Calculated properties

| Formula | Symmetry | Case | Theory | Remark | Result |
|---|---|---|---|---|---|
| MnCo2Ge | Fm-3m | (001) in-plane biaxial strain of -4.5% | HSE06 | without LO-TO splitting | top zone-centre optical mode 300 1/cm |
| TaRuCoPt | P2/m | - | HSE06 | - | mean atomic volume 13.8 A^3/atom |
| YCs2BiSeS3 | Pm | - | LDA | - | orientationally averaged effective hole mass (harmonic average) 0.477 m_e |
| Y2Rh4Al3Ga | Amm2 | - | PBEsol | - | mean atomic volume 17.4 A^3/atom |